| Crystal | System | Method | Remark | Atomic spin population (Voronoi partitioning) [electrons] |
|---|---|---|---|---|
| diamond cubic silicon | pair made of substitutional aluminum and substitutional boron, charge -1, spin 1/2, about C3v symmetry, nucleus: Si with 4 Si at 2.36 to 2.37 Å, 5.75 Å from the atom with the most spin, mean of 3 alike | DD-PBE0 on HSE06 geometries | probably depends on the cell's size | 0.010 |